Simulation summary

CuHg2GaS4 (space group I-4) by HSE → calculated Eg^dir 0.98 eV
AgCuCdSnSe4 (space group I-4), neutral Se vacancy defect (Vac_{Se}) by r²SCAN+rVV10 → change in net magnetic moment per vacancy 0.00 Bohr magnetons
Ti5Hg3 (space group P4/mmm) by r²SCAN → shear modulus 42 GPa, Young's modulus 113 GPa
Cu2InS3 (space group Fdd2), neutral Cu vacancy defect (Vac_{Cu}), Cu-rich by r²SCAN → defect formation enthalpy ΔHf 1.50 eV
ZrReSi (space group P-62m), (11-21) face by RPBE → H adsorption energy (RPBE) -1.14 eV, S adsorption energy (RPBE) -2.94 eV, RPBE adsorption energy difference E_ads(H) − E_ads(S) 1.80 eV
BaSc2S4 (space group Pnma) by r²SCAN → magnetization M 0.00 Bohr magnetons per atom
Mg31ZnO32 (space group Pm-3m) by r²SCAN0 → ρ 3.79 g/cm³, energy relative to competing phases 3 meV atom⁻¹
Sr2PdAl2 (space group Immm) by r²SCAN → ρ 4.28 g/cm³, energy relative to competing phases 77 meV atom⁻¹, cohesive energy 3.43 eV atom⁻¹, DOS at the Fermi level 0.45 per eV per atom